Simulation summary

compound & symmetry & system & theory & remark & electron effective mass [m0] \\
\hline
C$_4$Br$_4$S$_3$ & P-1 & - & HSE06+D3(BJ) & - & 1.46 \\
MgCdZn$_4$O$_6$ & P3 & - & r²SCAN & - & 0.21 \\
SrCa$_2$MoN$_4$ & Pmn2$_1$ & - & r²SCAN & doubtful & 1.39 \\
rhombohedral aluminum carbide & - & sheared by +3.38% between the [0001] and [11-20] axes & SOGGA & doubtful & 0.35 \\